DFT results

1. a-InGaZnO4 (cooling rate 270 K/ps), O atom (bonded to 1 In, 1 Ga and 2 Zn; 2.87 Å from the defect) at interstitial H (charge +1; as a hydroxyl; nearest metals Zn at 2.5 Å, Ga at 2.6 Å, In at 2.6 Å, Zn at 2.9 Å and In at 3.1 Å): r²SCAN (remark: such values missed their lab check; a learned potential made the glass) ¹⁷O QCC (C_Q) 2.53 MHz, EFG asymmetry parameter η 0.75